Computed values

At the r²SCAN level, S at the coincidence interface of Ru(0001) with N-terminated WC-type TaN(0001) (substituting on the most open Ru site, one solute atom per 1.01 nm², matched at 16:13 surface cells, rotated by 13.9°, TaN strained by 2.2% and 2.2%) (remark: not checked against measurements; an idealized interface, with no sites tried inside the TaN) shows a segregation energy from a substitutional site in bulk Ru (negative if bound) of -0.25 eV.